r2SCAN meta-GGA gives an O atom (bonded to 2 Ga and 1 Zn; 2.08 Å from the defect) at interstitial H (charge -1; as a hydroxyl; nearest metals Zn at 2.5 Å, In at 2.7 Å, Ga at 2.9 Å, In at 3.0 Å and In at 3.0 Å) in a-InGaZnO4 (cooling rate 270 K/ps) (remark: such values missed their lab check; a learned potential made the glass; it may ionize in a larger cell; metals trap two of the electrons, and in HSE06 such forms are almost never as stable as charge +1) a C_Q (e²qQ/h) of ¹⁷O of 5.07 MHz and an EFG tensor asymmetry of 0.44.